A defect pair of a Hf-on-Al substitution and an Al vacancy defect in theta-aluminium oxide in C2/m (charge +1, spin 3/2, on the Al site with 4 O at a mean 1.77 Å and the Al site with 4 O at a mean 1.77 Å, about Cs symmetry, nucleus: O with 2 Al at 1.80 to 1.89 Å, with the most spin, mean of 2 alike) was studied in HSE06 (remark: the ground state is unsure), where its isotropic ¹⁷O hyperfine constant A_iso equals -17.5 MHz, its anisotropic part b of the ¹⁷O hyperfine interaction (A∥ = a_iso + 2b) equals -42.4 MHz, its ¹⁷O C_Q equals -14.2 MHz, its η equals 0.39, its integrated spin magnetization in the atom's Voronoi volume equals 0.836 electrons and its site-projected net spin of s character (PAW sphere) equals 0.013 electrons. A Rh-on-Te substitution in paratellurite (tellurium(IV) oxide) was studied in r²SCAN, where its net atomic charge of Rh from Bader analysis, defect charge state -5 equals 0.65 e. An O atom (bonded to 1 H at 1.05 Å and 2 Si at 1.72 to 1.73 Å; bonded to the added H; 4.2 Å into the amorphous SiO2 from the interface) at interstitial H (charge +1; 4.8 Å into the amorphous SiO2 from the interface) in a stack of SiO2 on Si0.75Ge0.25(001) strained to Si was studied in PBEsol ΔSCF on HSE06 geometries (remark: atoms' shifts narrowly missed their lab check; one small model of the interface; the alloy is an ordered stand-in), where its core-level shift (CLS) of O 1s from its mean binding energy inside the pristine (defect-free) amorphous SiO2 equals 2.70 eV, its initial-state contribution to the O 1s core-level shift relative to the mean line position inside defect-free amorphous SiO2 equals 2.84 eV and its core-hole relaxation contribution to the O 1s chemical shift vs. the defect-free a-SiO2 interior average equals -0.14 eV. Within ωB97M-V//ωB97X-D3(BJ), gas-phase elimination of the NiPr2⁻ anion from TeCl(NiPr2)⁻ to leave TeCl (remark: not checked against measurements) is found to have an energy change on dissociation at 0 K of 2.71 eV.